Calculated properties

Formula  Symmetry  Functional  Atomic volume [A^3/atom]
C14H26N4O8S  P1  r²SCAN+rVV10  8.7
Ta₃MoFe₂  #123  DFT-r2SCAN  15.2
Ca₃PdBi₃  #12  r²SCAN+rVV10  28.5
LaNi₄Pt  #65  DFT-r2SCAN  14.9
Ir₂AgZn₃  #65  DFT-r2SCAN  14.0
ZrTi₂Ni₂Pd₂As₄  #6  DFT-r2SCAN  16.2
Tl₃RhF₇  #1  r²SCAN+rVV10  17.1
Ca₃YAl₈  #160  DFT-r2SCAN  20.9